{"compound": "CuZn2AlS4", "space_group": "#121", "system": "(110) slab, top layer CuAlS2, then Zn2S2, from the bulk band edges", "method": "DFT-HSE06", "ionization potential [eV]": 6.30}
{"compound": "calcium ferrite-type strontium scandate", "system": "magnesium dopant on a scandium site, site 4c at 0.07 0.25 0.39", "method": "r²SCAN with HSE06 band edges", "(1-/0) thermodynamic transition level above the valence band edge [eV]": 0.92, "(1-/0) thermodynamic transition level below the conduction band edge [eV]": 4.23}
{"compound": "La3Pt4Ga2", "space_group": "#12", "system": "(010) slab, top layer La3Pt4Ga2, then La3Pt4Ga2", "method": "DFT-r2SCAN", "γ_surf [J/m^2]": 1.25}
{"compound": "2H-tungsten diselenide", "system": "rhenium dopant on a tungsten site", "method": "DFT-r2SCAN", "remark": "the donor level of Re_W is probably too deep", "(0/1+) thermodynamic transition level above the valence band edge [eV]": 0.91, "(1-/0) thermodynamic transition level above the valence band edge [eV]": 1.17}